Calculated properties

Task: estimate the r2SCAN with semicore states result for a Zn atom (bonded to 4 O at 1.97 to 2.01 Å) in amorphous In-Zn oxide (In:Zn = 1:3) (defect-free, quenched sample 2) (remark: such values missed their lab check; a learned potential made the glass).
Answer: C_Q (e²qQ/h) of ⁶⁷Zn 12.5 MHz

Task: estimate the LAK on r2SCAN geometries result for a Zn atom (bonded to 4 O; 3.25 Å from the defect) at an O vacancy holding one H (charge +1; as H on metal; the missing O was bonded to 1 In, 1 Ga and 1 Zn; nearest metals Zn at 1.8 Å, In at 2.2 Å, Ga at 2.7 Å, Zn at 3.3 Å and Zn at 3.7 Å) in amorphous InGaZnO_x (In/Ga/Zn molar ratio 1/3/2) (remark: such values missed their lab check; a learned potential made the glass).
Answer: C_Q (e²qQ/h) of ⁶⁷Zn 15.6 MHz

Q: What does LAK on r2SCAN geometries give for a Zn atom (bonded to 4 O; 2.44 Å from the defect) at interstitial H (charge -1; as a hydroxyl; nearest metals Zn at 2.4 Å, Zn at 2.4 Å, In at 2.5 Å, Ga at 2.6 Å and In at 2.6 Å) in InGaZnO4 quenched into the amorphous state at 270 K ps⁻¹ (remark: such values missed their lab check; a learned potential made the glass; metals trap two of the electrons, and in HSE06 such forms are almost never as stable as charge +1)?
A: The C_Q (e²qQ/h) of ⁶⁷Zn is -20.3 MHz.

Q: What does HSE06 on r2SCAN geometries give for a Zn atom (bonded to 4 O; 3.99 Å from the defect) at interstitial H (charge -1; as H on metal; nearest metals Zn at 1.6 Å, Zn at 1.9 Å, Zn at 2.6 Å, Zn at 2.8 Å and Zn at 2.9 Å) in amorphous In-Ga-Zn oxide (In:Ga:Zn = 1:1:4) (remark: such values missed their lab check; a learned potential made the glass; usually not the lowest form at this charge; includes a lasting rearrangement of the glass)?
A: The C_Q (e²qQ/h) of ⁶⁷Zn is -20.4 MHz.

Q: What does DFT (r2SCAN) give for a Zn atom (bonded to 5 O at 1.88 to 2.27 Å) in amorphous InGaZnO_x (In/Ga/Zn molar ratio 2/1/1) (pristine, quenched model 5) (remark: such values missed their lab check; a learned potential made the glass)?
A: The C_Q (e²qQ/h) of ⁶⁷Zn is -25.0 MHz and the asymmetry ηQ of the quadrupole coupling tensor is 0.23.

Task: estimate the HSE06 on r2SCAN geometries result for a Zn atom (bonded to 4 O at 1.91 to 2.10 Å) in amorphous InGaZnO_x (In/Ga/Zn molar ratio 1/2/1) (pristine, quenched model 4) (remark: such values missed their lab check; a learned potential made the glass).
Answer: C_Q (e²qQ/h) of ⁶⁷Zn -27.7 MHz

Task: estimate the DFT (r2SCAN) result for a Zn atom (bonded to 3 O and 1 H; to 4 O without the defect; 1.75 Å from the defect) at an O vacancy holding one H (charge +1; as H on metal; the missing O was bonded to 4 Zn; nearest metals Zn at 1.8 Å, Zn at 2.0 Å, Zn at 2.5 Å, Zn at 3.0 Å and Ga at 3.0 Å) in amorphous ternary oxide containing gallium and zinc in a mole ratio of 1 to 2 (remark: such values missed their lab check; a learned potential made the glass).
Answer: C_Q (e²qQ/h) of ⁶⁷Zn 5.8 MHz and asymmetry ηQ of the quadrupole coupling tensor 0.41

Q: What does HSE06 on r2SCAN geometries give for a Zn atom (bonded to 5 O; 3.71 Å from the defect) at interstitial H (charge -1; as H on metal; nearest metals Zn at 1.6 Å, Ga at 2.6 Å, Zn at 2.6 Å, Zn at 3.0 Å and Ga at 3.1 Å) in amorphous ternary oxide containing gallium and zinc in a mole ratio of 1 to 1 (remark: such values missed their lab check; a learned potential made the glass; usually not the lowest form at this charge)?
A: The C_Q (e²qQ/h) of ⁶⁷Zn is 15.3 MHz.

Task: estimate the DFT (r2SCAN) result for a Zn atom (bonded to 5 O; 3.72 Å from the defect) at an O vacancy holding one H (charge +1; as H on metal; the missing O was bonded to 2 In and 2 Zn; nearest metals In at 1.9 Å, Zn at 1.9 Å, In at 2.4 Å, Zn at 2.4 Å and Zn at 3.7 Å) in amorphous InGaZnO_x (In/Ga/Zn molar ratio 2/1/3) (remark: such values missed their lab check; a learned potential made the glass).
Answer: C_Q (e²qQ/h) of ⁶⁷Zn 15.6 MHz and asymmetry ηQ of the quadrupole coupling tensor 0.45

Task: estimate the LAK on r2SCAN geometries result for a Zn atom (neighbours O at 1.89, 2.02 and 2.07 Å; H at 1.58 Å; nearest metal Zn at 2.86 Å; 1.58 Å from the defect) at interstitial H (charge -1; as H on metal; nearest metals Zn at 1.6 Å, Zn at 1.9 Å, Zn at 2.4 Å, Zn at 2.4 Å and Zn at 2.9 Å) in amorphous ternary oxide containing indium and zinc in a mole ratio of 1 to 5 (remark: such values missed their lab check; a learned potential made the glass; usually not the lowest form at this charge).
Answer: C_Q (e²qQ/h) of ⁶⁷Zn -20.7 MHz and asymmetry ηQ of the quadrupole coupling tensor 0.82

Task: estimate the DFT (r2SCAN) result for a Zn atom (bonded to 5 O at 1.90 to 2.35 Å) in amorphous InGaZnO_x (In/Ga/Zn molar ratio 3/1/2) (pristine, quenched model 3) (remark: such values missed their lab check; a learned potential made the glass).
Answer: C_Q (e²qQ/h) of ⁶⁷Zn -27.5 MHz and asymmetry ηQ of the quadrupole coupling tensor 0.28

Q: What does DFT (r2SCAN) give for a Zn atom (bonded to 4 O at 1.88 to 2.27 Å) in amorphous InGaZnO_x (In/Ga/Zn molar ratio 5/1/3) (pristine, quenched model 2) (remark: such values missed their lab check; a learned potential made the glass)?
A: The C_Q (e²qQ/h) of ⁶⁷Zn is 41.7 MHz and the asymmetry ηQ of the quadrupole coupling tensor is 0.64.

Q: What does LAK on r2SCAN geometries give for a Zn atom (bonded to 5 O; 3.84 Å from the defect) at an O vacancy holding one H (charge -1; as H on metal; the missing O was bonded to 1 In and 2 Ga; nearest metals Ga at 1.5 Å, In at 1.6 Å, Ga at 2.3 Å, Ga at 3.3 Å and Zn at 3.6 Å) in amorphous In-Ga-Zn oxide (In:Ga:Zn = 1:4:1) (remark: such values missed their lab check; a learned potential made the glass; metals trap two of the electrons, and in HSE06 such forms are almost never as stable as charge +1)?
A: The C_Q (e²qQ/h) of ⁶⁷Zn is -17.0 MHz.

Q: What does LAK on r2SCAN geometries give for a Zn atom (bonded to 4 O; 3.40 Å from the defect) at an O vacancy (charge 0; the missing O was bonded to 2 In and 1 Ga; nearest metals Ga at 1.5 Å, In at 1.8 Å, Zn at 3.2 Å, In at 3.3 Å and Zn at 3.4 Å) in amorphous InGaZnO_x (In/Ga/Zn molar ratio 5/1/6) (remark: such values missed their lab check; a learned potential made the glass; includes a lasting rearrangement of the glass)?
A: The C_Q (e²qQ/h) of ⁶⁷Zn is -18.3 MHz.

Task: estimate the LAK on r2SCAN geometries result for a Zn atom (bonded to 4 O; 2.60 Å from the defect) at interstitial H (charge -1; as a hydroxyl; nearest metals In at 2.4 Å, Zn at 2.6 Å, In at 2.8 Å, In at 2.8 Å and In at 3.1 Å) in amorphous InGaZnO_x (In/Ga/Zn molar ratio 4/1/1) (remark: such values missed their lab check; a learned potential made the glass; metals trap two of the electrons, and in HSE06 such forms are almost never as stable as charge +1; includes a lasting rearrangement of the glass).
Answer: C_Q (e²qQ/h) of ⁶⁷Zn 29.1 MHz

Task: estimate the LAK on r2SCAN geometries result for a Zn atom (neighbours O at 1.90, 1.95 and 2.00 Å; H at 1.69 Å; nearest metal In at 3.06 Å; 1.69 Å from the defect) at interstitial H (charge -1; as H on metal; nearest metals Zn at 1.7 Å, In at 1.8 Å, Zn at 2.5 Å, In at 2.8 Å and Zn at 3.3 Å) in amorphous In-Zn oxide (In:Zn = 1:1) (remark: such values missed their lab check; a learned potential made the glass; usually not the lowest form at this charge).
Answer: C_Q (e²qQ/h) of ⁶⁷Zn -17.6 MHz and asymmetry ηQ of the quadrupole coupling tensor 0.84